Simulation summary

When the Co2NiCu(11-20) surface [P3m1] (3.7 Å thick film) is calculated with EAM (force field), the surface energy per unit area is 2.1 J/m².
We ran SevenNet-0 (machine-learned potential) on the MgY2CoO6(11-20) surface [R-3] (5.4 Å thick film) and found that its surface energy per unit area is 0.8 J/m².
When a neutral vacant Al site (VAl) (next to 4 Al and 8 Mn) in Mn2AgAl3 [P4/mmm] (vs. pure elements, 24 atoms/cell) is calculated with r2SCAN+rVV10 (remark: doubtful: it includes the strain energy of another functional's geometry), the formation enthalpy is 2.6 eV.
When the V2SnO6(11-20) surface [P-31m] (9.7 Å thick film) is calculated with DFT-LDA, the work function is 5.7 eV.
When Ca2MgCu4Si3 [P-4m2] is calculated with HSEsol, the DOS near EF (about ±0.4 eV) is 0.304 states/eV per atom.
We ran GGA-PBEsol on O-site F (FO) (4-fold site) in La3Ni2O6 [I4/mmm] (substitution level 1/18) and found that its DOS near EF (about ±0.4 eV) is 0.268 states/eV per atom, its spin polarization near EF is -20.95 %, its M_tot per cell is 1.908 Bohr magnetons and its maximum site-projected spin moment is 0.298 Bohr magnetons.
When Si-site Ge (GeSi) in epsilon-FeSi-type NiSi (substitution level 1/16) is calculated with HSE, the ΔE_sub is 0.6 eV.
When the Ga3Al2Sb5(100) surface [C2] (14.5 Å thick film) is calculated with HSE, the computed direct gap Eg,dir is 0.864 eV. In the lab, Al0.4Ga0.6Sb (alloy, F-43m) shows a band gap of 1.16 eV (300 K, cast ingot, p-type 8.6e17 to 2.8e18 cm-3, optical).
When the HfZr2NbN4(11-20) surface [R-3m] (6.4 Å thick film) is calculated with r²SCAN, the work function is 3.1 eV.
When the (100) surface of NpAsS [P4/nmm] (3.8 Å film) is calculated with DFT-LDA, the work function is 4.5 eV.
We ran BEEF-vdW on neutral antisite Zn on the Hf sublattice (ZnHf) in Hf4CuZn [P4/mcc] (cell size N_atoms = 24) and found that its DOS near EF (about ±0.4 eV) is 1.015 states/eV per atom.
We ran MACE-MPA-0 (machine-learned potential) on In2GaPSb2 [P3m1] and found that its lowest zone-centre optic mode frequency (negative when imaginary) is 37.31 cm^-1.